{"compound": "the reactant complex of the gas-phase protolysis MoCp2Cl2 + HI → MoCp2ClI + HCl", "system": "singlet", "method": "PBE0-D3(BJ)//ωB97X-D3(BJ)", "remark": "not checked against measurements", "ΔH_298 with respect to the isolated reactants [kJ mol⁻¹]": -40.9}
{"compound": "intermediate formed when Ti(CH3)Cl3 undergoes gas-phase ligand exchange with AlH(CH3)2 to yield TiHCl3 and Al(CH3)3", "system": "spin multiplicity 1, containing both the breaking and the forming bonds", "method": "PBE0-D3(BJ)//ωB97X-D3(BJ)", "remark": "not checked against measurements", "ΔH_298 with respect to the isolated reactants [kJ mol⁻¹]": -57.9}
{"compound": "PtCl2(CO)2···H2O2 precursor complex on the gas-phase protolysis pathway to Pt(OOH)Cl(CO)2 + HCl", "system": "singlet state", "method": "PW6B95-D3(BJ)//ωB97X-D3(BJ)", "remark": "not checked against measurements", "ΔH_298 with respect to the isolated reactants [kJ mol⁻¹]": -25.1}
{"compound": "intermediate of the gas-phase ligand exchange Ta((CH3)3CN)(N(CH3)2)3 + BH3 → TaH((CH3)3CN)(N(CH3)2)2 + BH2N(CH3)2", "system": "spin multiplicity 1, containing both the breaking and the forming bonds", "method": "ωB97M-V//ωB97X-D3(BJ)", "remark": "not checked against measurements", "ΔH_298 with respect to the isolated reactants [kJ mol⁻¹]": -189.4}
{"compound": "reactant complex of the gas-phase oxidative addition Rh(Me-amd)(CO) + CH3CH2I → Rh(Me-amd)(C2H5)I(CO)", "system": "singlet; Me-amd: N,N'-dimethylacetamidinate", "method": "PW6B95-D3(BJ)//ωB97X-D3(BJ)", "remark": "not checked against measurements", "ΔH_298 with respect to the isolated reactants [kJ mol⁻¹]": -108.0}
{"compound": "an intermediate of the gas-phase ligand exchange ScBr3 + Ga(CH3)3 → Sc(CH3)Br2 + Ga(CH3)2Br", "system": "singlet, with both the old and the new bonds", "method": "r²SCAN-D4//ωB97X-D3(BJ)", "remark": "not checked against measurements", "ΔH_298 with respect to the isolated reactants [kJ mol⁻¹]": -125.5}
{"compound": "the reactant complex of the gas-phase ligand exchange InHF2 + BH3 → InH2F + BH2F", "system": "singlet", "method": "PBE0-D3(BJ)//ωB97X-D3(BJ)", "remark": "not checked against measurements", "ΔH_298 with respect to the isolated reactants [kJ mol⁻¹]": -101.3}
{"compound": "the product complex of the gas-phase ligand exchange Si(CH3)(OCH3)3 + Al(CH3)3 → Si(CH3)2(OCH3)2 + Al(CH3O)(CH3)2", "system": "singlet", "method": "r²SCAN-D4//ωB97X-D3(BJ)", "remark": "not checked against measurements", "ΔH_298 with respect to the isolated reactants [kJ mol⁻¹]": -120.2}